Within r2SCAN, wurtzite SeZn (P63mc) is found to have a mass density of 5.26 g/cm³, a decomposition energy (negative if stable) of -523 meV/atom and a cohesive energy (E_coh) of 2.85 eV atom⁻¹. In experiments on it, the density is 5.26 g/cm³ (wurtzite, 300 K). In experiments on SeZn (F-43m), the cohesive energy is 2.58 eV per atom (bulk 3D crystal).
Within r2SCAN+U, Co2O5Sr2 (Pmc21) is found to have a mass density of 5.17 g/cm³ and a decomposition energy (negative if stable) of 1 meV/atom.
Within r2SCAN, CrO6SbSr2 (C2/m) is found to have a mass density of 6.04 g/cm³ and a cohesive energy (E_coh) of 5.23 eV atom⁻¹.
Ni4BeAs (P4/nmm) was studied in r2SCAN, where its mass density equals 8.50 g/cm³, its decomposition energy (negative if stable) equals 70 meV/atom, its cohesive energy (E_coh) equals 4.43 eV atom⁻¹ and its electronic DOS g(E_F) equals 0.55 per eV per atom.
Within r2SCAN, ZrTi4N4 (I4/m) is found to have a mass density of 5.65 g/cm³, a cohesive energy (E_coh) of 6.61 eV atom⁻¹ and an electronic DOS g(E_F) of 0.485 per eV per atom.
Cl6NiPtRb2 (Fm-3m) was studied in r2SCAN+rVV10, where its mass density equals 4.56 g/cm³ and its cohesive energy (E_coh) equals 3.44 eV atom⁻¹.
Within r2SCAN, B4NbZr (Immm) is found to have a mass density of 6.47 g/cm³, a decomposition energy (negative if stable) of 6 meV/atom, a cohesive energy (E_coh) of 7.06 eV atom⁻¹ and an electronic DOS g(E_F) of 0.24 per eV per atom.
Within r2SCAN+U, CrO3V (P21/c) is found to have a mass density of 5.05 g/cm³ and a decomposition energy (negative if stable) of 1 meV/atom.
Within r2SCAN, BBeCo (Fdd2) is found to have a mass density of 5.87 g/cm³, a cohesive energy (E_coh) of 5.05 eV atom⁻¹ and an electronic DOS g(E_F) of 0.03 per eV per atom.
Within PBE, LaOsSi3 (I4mm) is found to have a mass density of 7.44 g/cm³, a decomposition energy (negative if stable) of -19 meV/atom, a cohesive energy (E_coh) of 5.90 eV atom⁻¹ and an electronic DOS g(E_F) of 0.40 per eV per atom.
Ge3Sr5 (I4/mcm) was studied in PBE, where its mass density equals 4.10 g/cm³, its decomposition energy (negative if stable) equals 3 meV/atom, its cohesive energy (E_coh) equals 2.96 eV atom⁻¹ and its electronic DOS g(E_F) equals 0.37 per eV per atom.
FeLi2O4Si (P-42c) was studied in r2SCAN+U, where its mass density equals 3.33 g/cm³ and its decomposition energy (negative if stable) equals 103 meV/atom.
Mg3Na4Nb2O10 (P1) was studied in r2SCAN, where its mass density equals 3.81 g/cm³, its decomposition energy (negative if stable) equals 65 meV/atom and its cohesive energy (E_coh) equals 5.29 eV atom⁻¹.
Within r2SCAN+rVV10, HgI6Pt2 (P-1) is found to have a mass density of 7.09 g/cm³, a decomposition energy (negative if stable) of 57 meV/atom and a cohesive energy (E_coh) of 2.58 eV atom⁻¹.
Within r2SCAN, HfNi4Si4Zr (P4/mmm) is found to have a mass density of 7.61 g/cm³, a decomposition energy (negative if stable) of -1 meV/atom, a cohesive energy (E_coh) of 5.74 eV atom⁻¹ and an electronic DOS g(E_F) of 0.48 per eV per atom.
Within r2SCAN, N4S2U3Zr (P-3m1) is found to have a mass density of 9.33 g/cm³, a decomposition energy (negative if stable) of 25 meV/atom, a cohesive energy (E_coh) of 6.60 eV atom⁻¹ and an electronic DOS g(E_F) of 0.36 per eV per atom.
Within r2SCAN, AlNi2Sc (P63/mmc) is found to have a mass density of 5.47 g/cm³, a decomposition energy (negative if stable) of 40 meV/atom, a cohesive energy (E_coh) of 4.81 eV atom⁻¹ and an electronic DOS g(E_F) of 0.80 per eV per atom.
AsAuLi2 (Cmcm) was studied in HSEsol, where its mass density equals 6.90 g/cm³ and its decomposition energy (negative if stable) equals -42 meV/atom.
CrMg2O6Ru (R3) was studied in r2SCAN+U, where its mass density equals 4.91 g/cm³ and its decomposition energy (negative if stable) equals 26 meV/atom.
15R-SZn (R3m) was studied in r2SCAN+rVV10, where its mass density equals 4.18 g/cm³, its decomposition energy (negative if stable) equals -570 meV/atom and its cohesive energy (E_coh) equals 3.35 eV atom⁻¹. In experiments on SZn (phase not stated), the density is 3980 kg/m³ (298 K). In experiments on SZn (zinc blende, F-43m), the cohesive energy is 609 kJ/mol.
Within PBE, SrRu2As2 (I4/mmm) is found to have a mass density of 7.27 g/cm³, a decomposition energy (negative if stable) of -109 meV/atom, a cohesive energy (E_coh) of 4.87 eV atom⁻¹ and an electronic DOS g(E_F) of 0.35 per eV per atom.
Within r2SCAN, O7Ru2Y2 pyrochlore is found to have a mass density of 6.25 g/cm³, a decomposition energy (negative if stable) of -19 meV/atom and a cohesive energy (E_coh) of 6.16 eV atom⁻¹.
PPtSm (P-6m2) was studied in r2SCAN, where its mass density equals 10.52 g/cm³, its decomposition energy (negative if stable) equals -91 meV/atom and its electronic DOS g(E_F) equals 0.44 per eV per atom.
Cl2I4Rb2Ti (I4/mmm) was studied in r2SCAN, where its mass density equals 3.88 g/cm³, its decomposition energy (negative if stable) equals 6 meV/atom and its cohesive energy (E_coh) equals 3.08 eV atom⁻¹.
Al2As7La6 (R-3) was studied in r2SCAN, where its mass density equals 5.63 g/cm³, its decomposition energy (negative if stable) equals 38 meV/atom, its cohesive energy (E_coh) equals 4.91 eV atom⁻¹ and its electronic DOS g(E_F) equals 0.21 per eV per atom.
Within r2SCAN+U, AlMoO4 (P-1) is found to have a mass density of 5.21 g/cm³.
Within r2SCAN, ZrCuAl (Imma) is found to have a mass density of 6.20 g/cm³, a decomposition energy (negative if stable) of 17 meV/atom, a cohesive energy (E_coh) of 4.85 eV atom⁻¹ and an electronic DOS g(E_F) of 0.51 per eV per atom.
Within BEEF-vdW, Mg3As2 (P-4m2) is found to have a mass density of 3.00 g/cm³. In experiments on Mg3As2 (phase not stated), the density is 3.148 g/cm³ (298 K).
Within r2SCAN, LiO3Ru (R32) is found to have a mass density of 5.06 g/cm³, a decomposition energy (negative if stable) of 22 meV/atom and a cohesive energy (E_coh) of 4.72 eV atom⁻¹.
CrFeMgO4 (P4122) was studied in r2SCAN, where its mass density equals 4.54 g/cm³, its decomposition energy (negative if stable) equals -9 meV/atom and its cohesive energy (E_coh) equals 5.40 eV atom⁻¹.
Within r2SCAN+rVV10, Cd6Cs2Te7 (P-3) is found to have a mass density of 5.84 g/cm³, a decomposition energy (negative if stable) of 35 meV/atom and a cohesive energy (E_coh) of 2.50 eV atom⁻¹.
F3NbO (Cmcm) was studied in r2SCAN+rVV10, where its mass density equals 4.30 g/cm³, its decomposition energy (negative if stable) equals -42 meV/atom and its cohesive energy (E_coh) equals 5.75 eV atom⁻¹.